First-principles data

Ga2Al3BN6 (P3m1, no. 156)
functional: MACE-MPA-0 (machine-learned potential)
lowest optical phonon at the zone centre (negative if imaginary): 78.83 cm⁻¹

BaSrIrO4 (I4mm, no. 107)
functional: MACE-MPA-0 (machine-learned potential)
formation energy: -2.03 eV per atom

Hf2Si2CGe3 (Amm2, no. 38)
functional: PET-OMat-S (machine-learned potential)
remark: without LO-TO splitting
highest zone-center phonon frequency: 755 cm⁻¹

Mg2Co3O5 (I-4m2, no. 119)
functional: vdW-DF-cx
formation energy: -1.57 eV per atom